With GGA-PBE, we obtain for MoNb (Cmmm, no. 65) an a-axis lattice constant of 3.228 Å, a unit-cell parameter b of 4.596 Å, a unit cell dimension c of 4.526 Å, a theoretical density of 9.340 g/cm³, a ⟨dNN⟩ of 2.780 Å and a minimum first-shell distance around Nb of 2.780 Å.